{"formula": "Cu6Pd3Te5", "sg": "I4/mmm, no. 139", "xc": "r2SCAN+rVV10", "calculated density [g/cc]": 8.56, "E_compound − E_competing phases [meV per atom]": 95, "atomization energy per atom [eV/atom]": 3.73, "density of states at the Fermi energy [per eV per atom]": 0.44}
{"formula": "KLaTe2", "sg": "R-3m, no. 166", "xc": "r2SCAN+rVV10", "mean refractive index change per unit pressure [10⁻³ per GPa]": 29.41, "largest stress-optical coefficient [per TPa]": 16.08, "maximum acousto-optical figure of merit n⁶p²/(ρv³) for longitudinal sound waves [10⁻¹⁵ s³/kg]": 31.75, "largest Brillouin scattering figure of merit n⁷p²/ρv [10⁻⁹ m² s/kg]": 642}
{"formula": "Ti3TaFe2NiIrAs4", "sg": "Pmm2", "xc": "DFT-r2SCAN", "E_form [eV/atom]": -0.7}
{"formula": "Sc4As3Te", "sg": "R-3m", "case": "(0001) surface", "xc": "DFT-PBEsol", "specific surface energy [J/m2]": 1.1}
{"formula": "Li2AuSn (331)", "sg": "F-43m, no. 216", "xc": "DFT-r2SCAN", "specific surface energy [J/m2]": 0.7}
{"formula": "ordered Ge0.25Si0.75C", "sg": "Pmn21, no. 31", "xc": "DFT-HSE06", "E_form [eV/atom]": -0.1}
{"formula": "SbAsTe3", "sg": "R3m, no. 160", "xc": "r2SCAN+rVV10", "mean atomic volume [Å3/atom]": 30}
{"formula": "ZnB4N4", "sg": "P-3m1, no. 164", "xc": "DFT-r2SCAN", "mean atomic volume [Å3/atom]": 10}
{"formula": "MgInAlS4", "sg": "I-4, no. 82", "xc": "r2SCAN+rVV10", "calculated min. direct gap [eV]": 3.19}
{"formula": "ScSbS3", "sg": "Pnma", "xc": "r2SCANh", "calculated min. direct gap [eV]": 2.30, "calculated SOC-corrected band gap [eV]": 2.21, "calculated density [g/cc]": 3.68, "E_compound − E_competing phases [meV per atom]": -3}
{"formula": "α-Zn3P2", "sg": "P42/nmc", "xc": "DFT-r2SCAN", "E_form [eV/atom]": -0.3, "lab value": "formation enthalpy = -159 kJ/mol (tetragonal, 298 K)"}
{"formula": "CdBe4Te5", "sg": "I-4m2, no. 119", "case": "temperature: 300", "xc": "r2SCAN+rVV10", "κ_L along the highest-κ direction at 300 K (r2SCAN, BTE) [W m⁻¹ K⁻¹]": 13.74, "direction-averaged phonon thermal conductivity of the isotopically pure crystal at 300 K from the Boltzmann transport equation with r2SCAN [W m⁻¹ K⁻¹]": 11.95, "Γ_4ph/Γ_total of heat-carrying phonons at 300 K (r2SCAN, BTE) [%]": 10.9, "Λ_50 at 300 K (phonon BTE, r2SCAN) [nm]": 52.3, "phononic thermal conductivity κ_ph parallel to the crystallographic a axis at 300 K from the BTE at the r2SCAN level [W m⁻¹ K⁻¹]": 13.74, "b-axis κ_l at T = 300 K obtained by solving the BTE with the r²SCAN functional [W m⁻¹ K⁻¹]": 13.74}
{"formula": "Mg2GaSbTe2 (10-10)", "sg": "P3m1, no. 156", "xc": "r2SCAN+rVV10", "specific surface energy [J/m2]": 0.6}
{"formula": "PtAlSi", "sg": "F-43m", "case": "(111) surface", "xc": "DFT-r2SCAN", "specific surface energy [J/m2]": 1.3}
{"formula": "NaBeB4 (110)", "sg": "Cmcm, no. 63", "xc": "r2SCAN+rVV10", "work function Φ [eV]": 2.8}
{"formula": "Mn3Te", "sg": "P-1", "xc": "DFT-r2SCAN", "E_form [eV/atom]": 0.0}
{"formula": "Cu4MoO5", "sg": "I-4, no. 82", "xc": "DD-RSH-CAM with spin-orbit coupling", "calculated band-gap energy [eV]": 1.4}
{"formula": "TaFe2Ru9Ga2Al4 (010)", "sg": "P-1, no. 2", "xc": "DFT-r2SCAN", "specific surface energy [J/m2]": 2.7}
{"formula": "CaBe2Ge2", "sg": "P4/nmm", "case": "(112) surface", "xc": "DFT-r2SCAN", "work function Φ [eV]": 4.0}
{"formula": "FeNi2Pt (221)", "sg": "P4/mmm, no. 123", "xc": "DFT-r2SCAN", "work function Φ [eV]": 4.7}
{"formula": "Ti3RuOs2", "sg": "P-3m1, no. 164", "xc": "DFT-r2SCAN", "room-temperature resistivity [μΩ-cm]": 5}
{"formula": "ZnAl3GeN5", "sg": "P21, no. 4", "xc": "DFT-r2SCAN", "mean atomic volume [Å3/atom]": 11}
{"formula": "Tc5BeSi2 (211)", "sg": "I4/mcm, no. 140", "xc": "DFT-r2SCAN", "specific surface energy [J/m2]": 2.6}
{"formula": "GeVF8", "sg": "Pmna, no. 53", "xc": "r2SCAN+U+rVV10", "calculated min. direct gap [eV]": 2.12}
{"formula": "LuSb3O6", "sg": "Pc, no. 7", "xc": "DFT-r2SCAN", "mean atomic volume [Å3/atom]": 15}
{"formula": "Pd3As2Se4", "sg": "C2/c, no. 15", "case": "temperature: 300", "xc": "r2SCAN+rVV10", "κ_L along the highest-κ direction at 300 K (r2SCAN, BTE) [W m⁻¹ K⁻¹]": 13.86, "direction-averaged phonon thermal conductivity of the isotopically pure crystal at 300 K from the Boltzmann transport equation with r2SCAN [W m⁻¹ K⁻¹]": 9.01, "Γ_4ph/Γ_total of heat-carrying phonons at 300 K (r2SCAN, BTE) [%]": 10.1, "Λ_50 at 300 K (phonon BTE, r2SCAN) [nm]": 50.6, "phononic thermal conductivity κ_ph parallel to the crystallographic a axis at 300 K from the BTE at the r2SCAN level [W m⁻¹ K⁻¹]": 2.62, "b-axis κ_l at T = 300 K obtained by solving the BTE with the r²SCAN functional [W m⁻¹ K⁻¹]": 11.08}
{"formula": "U2V2C3", "sg": "C2/m", "xc": "DFT-r2SCAN", "shear modulus [GPa]": 132, "Young modulus [GPa]": 319}
{"formula": "Er2Ni2Si3", "sg": "Cmcm", "xc": "isotropic Eliashberg theory in r2SCAN", "isotropic Migdal–Eliashberg critical temperature [K]": 0.1}
{"formula": "GdYO2S", "sg": "P3m1, no. 156", "case": "temperature: 300", "xc": "Boltzmann equation in PET-OMat, on a structure that the potential relaxed and DFT didn't", "proportion of lattice thermal conductivity due to interband phonon tunnelling at 300 K (Boltzmann transport, machine-learned interatomic potential) [%]": 0.93, "fractional four-phonon scattering rate Γ_4/Γ_tot of heat-carrying phonons at 300 K from the Boltzmann transport equation (BTE) using an ML interatomic potential [%]": 4.3, "phonon mean free path at 50% cumulative lattice thermal conductivity at 300 K (BTE, machine-learning potential) [nm]": 57.9, "κ_ph(300 K) along a from Boltzmann transport with a machine-learned force field [W m⁻¹ K⁻¹]": 12.02, "b-axis lattice thermal conductivity at 300 K (machine-learned interatomic potential, phonon BTE) [W m⁻¹ K⁻¹]": 12.02, "phonon thermal conductivity along the c axis at 300 K from the BTE with an ML potential [W m⁻¹ K⁻¹]": 7.74}
{"formula": "post-perovskite MgSiO3", "xc": "DFT-r2SCAN", "κ_L along the highest-κ direction at 300 K (r2SCAN, BTE) [W m⁻¹ K⁻¹]": 25.45}
{"formula": "Mg2SeS", "sg": "P-4m2", "case": "temperature: 300", "xc": "Boltzmann equation in r2SCAN+rVV10", "r²SCAN+rVV10 κ_l,avg at T = 300 K [W m⁻¹ K⁻¹]": 19.9, "lowest directional κ_L at 300 K (r2SCAN, phonon BTE) [W m⁻¹ K⁻¹]": 16.96, "lattice thermal conductivity anisotropy ratio κ_max/κ_min at 300 K (BTE, r2SCAN)": 1.26, "mean phonon Γ/ω at 300 K (r2SCAN BTE) [%]": 0.73, "off-diagonal fraction κ_OD/κ_L at 300 K (BTE, r2SCAN) [%]": 0.38}
{"formula": "Mg3CdO4", "sg": "Pmn21", "xc": "r2SCAN with the gap of HSE06, with independent particles", "imaginary refractive index k of the film at 248 nm": 0.29, "film n at 248 nm": 1.96}